Calculated properties

At the r2SCAN meta-GGA level, a Si dangling bond (backed by two Si and one O) with added H near the interface of La-doped HfO2/SiO2 on Si(001) (0.5 Å deep in Si, interface 1, top SiO<sub>2</sub>/Si(001) interface) (remark: one site in one model; a lower structure may be missing; the same calculation in HSE06 missed its lab check) shows an E<sub>bind</sub> (E<sub>F</sub> at Si VBM, relative to interstitial H at 6.5 Å depth in Si, positive = bound) of 2.34 eV, an E<sub>b</sub> (relative to H_i at 6.5 Å depth in Si, E<sub>F</sub> = E<sub>V</sub> + E<sub>g</sub>/2 of Si, positive if bound) of 2.72 eV and a binding energy with respect to the hydrogen interstitial 6.5 Å deep in the silicon (positive when bound) for a Fermi level at the silicon conduction band edge of 2.68 eV.